First-principles data

PBEsol on HSE06 geometries gives the Vac_P–Se_P complex in zinc-blende InP [F-43m, cubic] (spin-1/2 center with charge +1 and roughly C1 symmetry) (remark: this charge is never the stable one) a net spin on all the In atoms of 0.62 electrons, a net spin on all the P atoms of 0.36 electrons and a net spin on all the Se atoms of 0.02 electrons.
DD-PBE0 on HSE06 geometries predicts that the Rh_In defect in bixbyite In2O3 [Ia-3, cubic] (charge +2, spin 1, on the In site with 6 O at a mean 2.18 Å, about Ci symmetry) has a net spin on all the In atoms of 0.02 electrons, a net spin on all the O atoms of 0.80 electrons and a net spin on all the Rh atoms of 1.19 electrons.